Calculated properties

DFT-r2SCAN predicts that H_{i}–O_{i} in ZrHfO4 (Pc) (polar orthorhombic phase, Hf and Zr in alternate (001) planes, charge -1, on the O site with 2 Hf at 2.04 to 2.14 Å and 1 Zr at 2.17 Å, atom: O with 2 Hf at 2.05 to 2.07 Å, 1 Zr at 2.18 Å and 5 O at 2.35 to 2.65 Å, part of the defect) has a Bader charge of O (ground state) of -1.28 e.
ωB97M-V/SMD//B3LYP-D4 gives the cleavage of the Si-Si bond in the Si model cluster SiH2(SiH3)-SiH3 by HO2⁻ in aqueous solution with retention of the anion's O-O bond (microsolvated by 3 extra waters, 1 mol/L etchant, associative route) (remark: this method missed its lab check; the change with temperature is unreliable; rough, as its top isn't a saddle) a Gibbs energy barrier at 80 °C (largest rise from the reactants or any minimum reached first) of 71.2 kJ/mol and a log10 of the Eyring rate per bond in s⁻¹ (80 °C, 1 mol/L of etchant) of 2.3.